Calculated properties

α-Hf2O(PO4)2 | r2SCAN | ρ_calc: 5.51 g/cm^3 | energy relative to competing phases: -23 meV/atom | cohesive energy (E_coh): 6.59 eV atom⁻¹
Zr2Nb2C3 [C2/m, no. 12] | r2SCAN | ρ_calc: 6.95 g/cm^3 | energy relative to competing phases: -7 meV/atom | cohesive energy (E_coh): 7.56 eV atom⁻¹ | DOS(E_F): 0.30 per eV per atom
Ta5Mo11 [Pm, no. 6] | r2SCAN | ρ_calc: 12.50 g/cm^3 | energy relative to competing phases: 48 meV/atom | cohesive energy (E_coh): 6.48 eV atom⁻¹ | DOS(E_F): 0.44 per eV per atom
La8Ir24ZnGa15 [Cmm2, no. 35] | r2SCAN | ρ_calc: 13.40 g/cm^3 | energy relative to competing phases: 0 meV/atom | cohesive energy (E_coh): 5.87 eV atom⁻¹ | DOS(E_F): 0.56 per eV per atom
Ti3Co4Cu [P4/mmm] | r2SCAN | ρ_calc: 7.22 g/cm^3 | energy relative to competing phases: 33 meV/atom | cohesive energy (E_coh): 4.88 eV atom⁻¹ | DOS(E_F): 0.43 per eV per atom
BaPbO3 [Imma, no. 74] | r²SCAN+rVV10 | ρ_calc: 8.36 g/cm^3 | energy relative to competing phases: -43 meV/atom | cohesive energy (E_coh): 4.77 eV atom⁻¹; vs experiment: BaPbO3 (perovskite type): density = 8.352 g/cm³ (X-ray cell volume)
BaMg4Si3 [P4/mmm, no. 123] | r²SCAN+rVV10 | ρ_calc: 2.92 g/cm^3 | energy relative to competing phases: -11 meV/atom | cohesive energy (E_coh): 3.34 eV atom⁻¹ | DOS(E_F): 0.11 per eV per atom
B33 TiNi | r2SCAN | ρ_calc: 6.54 g/cm^3 | energy relative to competing phases: -32 meV/atom | cohesive energy (E_coh): 5.07 eV atom⁻¹ | DOS(E_F): 0.38 per eV per atom; vs experiment: TiNi (high-temperature phase, Pm-3m): density = 6.45 g/cm³ (Nitinol, near-equiatomic)
In2Si2O7 [C2/m] | r2SCAN | ρ_calc: 5.01 g/cm^3 | energy relative to competing phases: -22 meV/atom | cohesive energy (E_coh): 5.60 eV atom⁻¹; vs experiment: density = 5112 kg/m³, or 5.112 g/cm³
MgCdSeS [P3m1, no. 156] | r2SCAN | ρ_calc: 4.00 g/cm^3 | energy relative to competing phases: 52 meV/atom | cohesive energy (E_coh): 3.23 eV atom⁻¹
BeZnSn2As4 [I-4] | r2SCAN | ρ_calc: 5.35 g/cm^3 | energy relative to competing phases: 5 meV/atom | cohesive energy (E_coh): 3.16 eV atom⁻¹
PuFeSi2 [Cmcm, no. 63] | r2SCAN | ρ_calc: 8.73 g/cm^3 | cohesive energy (E_coh): 4.83 eV atom⁻¹ | DOS(E_F): 0.485 per eV per atom
CaMg2Cu2 [Cmmm, no. 65] | r2SCAN | ρ_calc: 3.58 g/cm^3 | energy relative to competing phases: 41 meV/atom | cohesive energy (E_coh): 2.75 eV atom⁻¹ | DOS(E_F): 0.43 per eV per atom
ordered Mg0.2Zn0.8Te [P3m1, no. 156] | r²SCAN+rVV10 | ρ_calc: 5.24 g/cm^3 | energy relative to competing phases: 17 meV/atom | cohesive energy (E_coh): 2.70 eV atom⁻¹
Ca3Ga3TaSi2O14 [P321, no. 150] | r2SCAN | ρ_calc: 4.63 g/cm^3 | energy relative to competing phases: 5 meV/atom | cohesive energy (E_coh): 6.00 eV atom⁻¹; vs experiment: density = 4.63 g/cm³ (langasite type, single crystal, 298 K)
YSc3Ni4 [R-3m] | r2SCAN | ρ_calc: 5.75 g/cm^3 | energy relative to competing phases: 33 meV/atom | cohesive energy (E_coh): 4.76 eV atom⁻¹ | DOS(E_F): 0.64 per eV per atom
In3Se2S2 [C2/m, no. 12] | r²SCAN+rVV10 | ρ_calc: 5.71 g/cm^3 | energy relative to competing phases: 33 meV/atom | cohesive energy (E_coh): 3.45 eV atom⁻¹ | DOS(E_F): 0.17 per eV per atom
LiNbN2 [Pnma, no. 62] | r2SCAN | ρ_calc: 4.50 g/cm^3 | energy relative to competing phases: -47 meV/atom | cohesive energy (E_coh): 5.54 eV atom⁻¹
IrZn4 [I4/m, no. 87] | r2SCAN | ρ_calc: 10.94 g/cm^3 | energy relative to competing phases: 37 meV/atom | cohesive energy (E_coh): 2.80 eV atom⁻¹ | DOS(E_F): 0.30 per eV per atom
Y2Hf2N3 [R-3m, no. 166] | r2SCAN | ρ_calc: 9.06 g/cm^3 | energy relative to competing phases: 107 meV/atom | cohesive energy (E_coh): 6.65 eV atom⁻¹ | DOS(E_F): 0.33 per eV per atom
Ba3BiN [P6_3/mmc, no. 194] | r2SCAN | ρ_calc: 6.13 g/cm^3 | energy relative to competing phases: -136 meV/atom | cohesive energy (E_coh): 3.68 eV atom⁻¹
Ga5As3Te3 [Pmm2] | r²SCAN+rVV10 | ρ_calc: 5.53 g/cm^3 | energy relative to competing phases: 17 meV/atom | cohesive energy (E_coh): 3.29 eV atom⁻¹
AgPS [Pnma, no. 62] | r2SCAN | ρ_calc: 4.55 g/cm^3 | energy relative to competing phases: 35 meV/atom | cohesive energy (E_coh): 3.23 eV atom⁻¹
BaAu3Bi3 [P6_3/m, no. 176] | r2SCAN | ρ_calc: 11.23 g/cm^3 | energy relative to competing phases: 22 meV/atom | cohesive energy (E_coh): 3.13 eV atom⁻¹ | DOS(E_F): 0.26 per eV per atom